Simulation summary

crystal	symmetry	case	functional	E_sol(Sn_Ge) [eV]	heat of solution of tin on the germanium sublattice at the solubility limit [eV]	relaxation volume of Sn on the Ge site [Å^3]
Sc₄Ge₃	I4̄3d	dilute Sn impurity	r2SCAN	-0.32	0.26	8.7